| formula | symmetry | case | functional | remark | result |
|---|---|---|---|---|---|
| hydroxylated α-Al2O3(0001) termination with 15.3 μ-OH/nm² | - | C atom (in C13H17HfO; bonded to H, 2 C and Hf; C-C 1.45 to 1.46 Å, C-Hf 2.49 Å) of the adsorbed product of the step O-H* + Hf(MeCp)2Me(OMe) → O-Hf(MeCp)2(OMe)* + CH4, coverage 0.73 per nm² | PBEsol ΔSCF on r2SCAN+rVV10 geometries | not checked against measurements; the product may have lower forms | core-level C 1s binding-energy shift (relative to C bonded to H, 2 C and Hf in gaseous Hf(MeCp)2Me(OMe), 1.42, 1.42 and 2.50 Å from its heavy neighbours) -2.75 eV |
| amorphous InGaO_x (In/Ga = 1/1) | - | In atom (bonded to 5 O; to 6 O without the defect; 3.95 Å from the defect) at interstitial H (charge -1; as a hydroxyl; nearest metals Ga at 2.4 Å, Ga at 2.4 Å, Ga at 2.6 Å, In at 2.9 Å and In at 3.1 Å) | DFT-r2SCAN | such values missed their lab check, which had only other elements; a learned potential made the glass; it may ionize in a larger cell; metals trap two of the electrons, and in HSE06 such forms are almost never as stable as charge +1; includes a lasting rearrangement of the glass | quadrupole coupling C_Q of ¹¹⁵In -301 MHz; field-gradient asymmetry η 0.12 |
| cubic Mo | Im-3m | free-standing (100) nanofilm (thickness 1.1 nm), 7 atomic layers, with 10.1 H atoms/nm² adsorbed in an ordered layer on the top face, 300 K, current along [001], by projection on atomic spheres | DFT-r2SCAN | - | share of the ballistic conductance (on the adsorbed H) 0.3 %; share of the ballistic conductance (layer 1 from the top) 24.3 %; share of the ballistic conductance (layer 2 from the top) 6.1 %; share of the ballistic conductance (layer 3 from the top) 10.5 %; share of the ballistic conductance (layer 4 from the top) 6.7 %; share of the ballistic conductance (layer 5 from the top) 13.1 % |
| aqueous Si(OH)3-OSiH3 + HF2⁻ reaction (Si–O cleavage, SiO2 cluster model) | - | no further explicit waters, etchant at 1 mol/L, associative path | ωB97M-V/SMD//B3LYP-D4 | this method missed its lab check; with so few waters the separated reactants lie too high, so the etchant seems too reactive | Gibbs energy of the reactant complex relative to the separated reactants (25 °C) -7.7 kJ/mol; Gibbs energy of the first transition state relative to the separated reactants (Si-F forms, 25 °C) 23.3 kJ/mol; Gibbs energy of the intermediate relative to the separated reactants (adduct, 25 °C) 10.9 kJ/mol; Gibbs energy of the second transition state relative to the separated reactants (Si-O breaks and H transfer, 25 °C) 28.0 kJ/mol; Gibbs energy of the product complex relative to the separated reactants (25 °C) -16.7 kJ/mol |
| 180° (11-20) wall in R3c-structured LiTaO3 | - | the Y wall, at -2% biaxial strain across the polar axis | DFT-r2SCAN | - | wall width 2ξ of a tanh profile 2.8 Å |
| reaction Ru(cyclo[CH2CHCHCHCHCH])(CO)3* → Ru(CO)3* + cyclo[CH2CHCHCHCHCH]* on Ru/Si-terminated CsCl-type RuSi(110) | - | - | optB88-vdW//rev-vdW-DF2 | the same calculation in rev-vdW-DF2 missed its lab check; only an estimate, as no saddle converged | activation barrier from the adsorbed reactant 0.41 eV |
| amorphous indium gallium zinc oxide with an atomic ratio of In:Ga:Zn = 10:1:1 | - | O atom (bonded to 3 In and 1 Ga at 1.95 to 2.64 Å), defect-free, quenched sample 3 | r2SCAN with semicore states | such values missed their lab check; a learned potential made the glass | quadrupole coupling C_Q of ¹⁷O 3.59 MHz |
| adsorbed aluminum cluster of 6 atoms on single-layer WS2 | - | lowest heaped or upright form | r2SCAN+rVV10 | - | shortest Al-Al distance within the cluster 2.55 Å; shortest distance to a surface S atom 2.70 Å; net Bader charge on the cluster 1.23 e; net Hirshfeld spin moment on the cluster 0.0 μB; adhesion energy against the free cluster frozen in this shape (positive if bound) 1.45 eV |
| a Ga dangling bond (backed by three N) near the interface of Si3N4 on the polar faces of GaN | - | 0.6 Å into the GaN from interface 1, the Ga face, (0001), of GaN against Si3N4, total charge 0, reaction: Ga-H + H′2 → Ga-H′ + HH′ | DFT-HSE06 | one path at one site in one model; not checked against measurements | forward barrier 1.13 eV; reverse barrier 1.13 eV; reaction energy (final less initial state) 0.00 eV |
| freestanding (111)-oriented monoclinic Hf0.5Zr0.5O2 (P21/c) thin film with a thickness of 5 cation layers | - | Hf and Zr in alternate planes, with 4 H2O taken up on each face per 49 Å² cell | r2SCAN+rVV10 | not checked against measurements; sensitive to the arrangement of H | change from the bulk in the spacing between cation layers 1 and 2 (counted from the face with the higher vacuum level) 0.2 %; change from the bulk in the spacing between cation layers 2 and 3 (counted from the face with the higher vacuum level) 0.2 %; change from the bulk in the spacing between cation layers 3 and 4 (counted from the face with the higher vacuum level) 0.2 %; change from the bulk in the spacing between cation layers 4 and 5 (counted from the face with the higher vacuum level) 0.3 % |
| Σ3 (111)[1-10] symmetric tilt grain boundary in rock-salt TiC | - | - | DFT-r2SCAN | not checked against measurements | work of separation to the crystal's plain, relaxed faces 10.64 J/m²; work of cleaving the perfect crystal on the boundary's planes 11.65 J/m² |
| H2O on O-precovered Ru(0001) (3.9 O/nm²) | - | 1.02 nm² cell | rev-vdW-DF2 | - | net Bader charge on the adsorbate 0.08 e; work function change on adsorption -0.54 eV; highest harmonic wavenumber of the adsorbate 3626 cm-1 |
| Si–O bond cleavage in the low-k organosilicate cluster model Si(CH3)(OH)2–OSiH3 by F⁻ with NH4⁺ in aqueous solution | - | 3 further explicit waters, etchant at 1 mol/L, its parts already together, associative path | B3LYP-D4/C-PCM | this method missed its lab check | Gibbs energy rise at 25 °C (between the two points that set ωB97M-V's barrier) 77.1 kJ/mol |
| the reaction CH3CHCHC* → CH3CCHC* + H* on Ni/Si-terminated NiSi(010) (axes b < a < c) | - | - | r2SCAN+rVV10//rev-vdW-DF2 | the same calculation in rev-vdW-DF2 missed its lab check | activation barrier from the adsorbed reactant 1.33 eV |
| B-substituted 4H-SiC (P63mc, dopant concentration 7.6×10²⁰ cm⁻³, 1.56% of Si positions) | - | periodic array of neutral dopants, site beside 4 C (hexagonal), at the undoped r2SCAN lattice, site symmetry 3m, no spin-orbit coupling | TASK on r2SCAN geometries | not checked against measurements; another form is close in energy, and other methods may prefer it | dopant scattering potential for holes (rms matrix element times cell volume, between states 0.59 Å⁻¹ apart and 0.14 eV from the band edge) 82 eV Å³ |
| low-density a-InGaZnO4 (ρ = 5.53 g/cm³) | - | Ga atom (bonded to 4 O; 3.09 Å from the defect) at an O vacancy holding two H (charge 0; as two H on metals; the missing O was bonded to 3 In and 1 Ga; nearest metals Ga at 1.9 Å, In at 2.3 Å, In at 2.4 Å, In at 2.8 Å and In at 3.6 Å) | DFT-r2SCAN | not checked against measurements; a learned potential made the glass; includes a lasting rearrangement of the glass; with the core hole its sign may differ | initial-state Ga 1s binding-energy shift (relative to its element's mean in the defect-free film) 0.09 eV; initial-state Ga 1s binding-energy shift (relative to the same atom without the defect) -0.06 eV |
| pristine TiN(100) | - | MoOCl4 adsorbed on a full inhibitor layer of butanethiol (bound by BuSH → C4H9S* + ½ H2; 5.6 per nm²), less one molecule per cell,, 1.78 nm² cell, gas at 10 Pa | transition-state theory on optB88-vdW//r2SCAN+rVV10 | not checked against measurements; it binds more strongly between the inhibitors; rates may be too high at low temperature; the adsorbed precursor is ionized, so this holds only at about one per cell; the reference layer relaxed to a lower form; with estimated vibrations | log10 of the equilibrium fractional coverage by the intact molecule, ignoring reactions (400 °C) -3.6 |
| OH-terminated a-WO3 (4.1 OH/nm²) as a model for tungsten native oxide | - | reaction Mo(C6H6)2 → Mo(C6H6)* + C6H6, 1.46 nm² cell, gas at 10 Pa | transition-state theory on r2SCAN+rVV10 | this method missed its lab check on sticking probabilities; a lower path may exist; a structure isn't fully relaxed; an electron probably moves on adsorption; an upper limit; from a constrained structure, not a true saddle; may be too low, as electrons probably enter the slab's coarsely sampled conduction band; one patch of a glass that a learned potential made; the adsorbed molecule is an ion; with estimated vibrations | log10 of the net rate per site in s⁻¹, ignoring competing reactions (150 °C) -2.2; log10 of the net rate per site in s⁻¹, ignoring competing reactions (250 °C) 0.4; log10 of the net rate per site in s⁻¹, ignoring competing reactions (350 °C) 0.9; log10 of the net rate per site in s⁻¹, ignoring competing reactions (450 °C) 0.8 |
| titanium-doped ZrO2 in the polar Pca2_1 phase, Ti on 6.25% of cation sites | - | stress-free, one quasi-random Zr30Ti2O64 cell, single domain, axis 1 the long one and 3 along the polarization as counted from fluorite | r2SCAN+rVV10 | not checked against measurements | elastic constant C44 84 GPa; elastic constant C55 78 GPa; elastic constant C66 120 GPa |
| AlN(10-10) fully covered with Al–NH2 and N–H groups (one adsorbate per top-layer Al or N) | - | band of the C-H stretch of CH3 bonded to N (the highest in wavenumber of 3 such; one mode per cell) at the reacting site after the step N-H* + Hf(NEtMe)4 → N-Hf(NEtMe)3* + HNEtMe, 0.9 nm² cell | DFT-PBEsol | not checked against measurements; the product may have lower forms; rough, from few k-points | infrared intensity (per cell, summed over both in-plane directions) 4.5 km/mol |
| hafnon (HfO4Si) | - | V_O-V_O associate, charge -1, spin 1/2, about C1 symmetry, nucleus: Si with 3 O at 1.69 to 1.70 Å, 3.02 Å from the atom with the most spin | DFT-HSE06 | this charge is never the stable one; the isotropic part lacks core polarization | principal ²⁹Si hyperfine value (smallest in size) 65.7 MHz; principal ²⁹Si hyperfine value (middle in size) 79.5 MHz; principal ²⁹Si hyperfine value (largest in size) 86.3 MHz |
| SrPt3Al2 | P6/mmm | r2SCAN structure | r2SCAN + spin-orbit coupling + Boltzmann transport with a constant mean free path | the same calculation in r2SCAN missed its lab check; so anisotropic that a polycrystal's value can lie far from the mean | ordinary weak-field Hall coefficient at 295 K (negative if electron-like) (field along a) 2.81 ×10⁻¹⁰ m³/C; ordinary weak-field Hall coefficient at 295 K (negative if electron-like) (field along c) -13.1 ×10⁻¹⁰ m³/C; ordinary weak-field Hall coefficient at 295 K (negative if electron-like) (averaged over directions) -2.50 ×10⁻¹⁰ m³/C |
| amorphous InZnO_x (In/Zn = 1/2) | - | O atom (bonded to 3 In and 1 Zn; 3.79 Å from the defect) at an O vacancy (charge 0; the missing O was bonded to 3 In and 1 Zn; nearest metals In at 1.2 Å, Zn at 2.1 Å, In at 2.3 Å, In at 3.1 Å and In at 3.2 Å) | DFT-r2SCAN | not checked against measurements; a learned potential made the glass; the structure isn't a minimum in HSE06; with the core hole its sign may differ | initial-state O 1s binding-energy shift (relative to its element's mean in the defect-free film) -0.18 eV; initial-state O 1s binding-energy shift (relative to the same atom without the defect) 0.02 eV |
| oxygen vacancy in 1:1:2 amorphous In-Ga-Zn oxide (In:Ga:Zn cation ratio) | - | 162-atom sample no. 2, Fermi level at the conduction band minimum, against ½O2 | DFT-HSE06 | a learned potential made the glass; not checked against measurements | lowest formation energy plus long-range migration barrier (charge +2) 3.60 eV |